1. ZnCdRh4O8 in F-43m: DFT (r2SCAN) (remark: doubtful: it includes the strain energy of another functional's geometry) energy of mixing from ZnRh2O4 and CdRh2O4 in the Fd-3m structure 14.49 meV/atom